Computed values

Q: What does r²SCAN give for In2GaF6 (C2/m)?
A: The perceptual lightness L* is 67, the CIE 1976 a* coordinate is -7, the CIELAB b* is 16 and the C* (CIELAB color) is 17.

Q: What does r²SCAN give for monoclinic CaMg2Ga2N4 (calcium magnesium gallium nitride) (Cm, monoclinic)?
A: The elastic constant C11 is 204 GPa, the elastic constant C12 is 72.1 GPa, the elastic constant C13 is 104 GPa, the elastic constant C22 is 274 GPa, the elastic constant C23 is 61.6 GPa and the elastic constant C33 is 220 GPa.

Q: What does r²SCAN give for tetragonal double perovskite Sr2CdWO6 (I4/m, tetragonal)?
A: The atomic volume is 13.6 Å^3/atom.

Q: What does r²SCAN give for rhombohedral LaTiP2 (lanthanum titanium phosphide) (R-3m, rhombohedral)?
A: The average atomic basin volume of lanthanum from Bader analysis is 21.1 Å³, the average atomic basin volume of titanium from Bader analysis is 10.5 Å³ and the average atomic basin volume of phosphorus from Bader analysis is 25.6 Å³.